First-principles data

tetragonal O<sub>4</sub>SiTi(100) surface (P-42<sub>1</sub>m), film thickness 8.7 Å by HSE12 → calculated band gap 4.44 eV
cubic HgYb(110) surface (Pm-3m), film thickness 10.4 Å by HSE06 → calculated band gap 0.00 eV
orthorhombic GdLuO<sub>3</sub>(001) surface (Pnma), film thickness 11.2 Å by HISS → calculated band gap 4.70 eV
NaS<sub>2</sub>Sb, (001)-cut slab, roughly 11 Å in thickness, outermost Na sites occupied by Ag by r2SCAN → calculated band gap 0.57 eV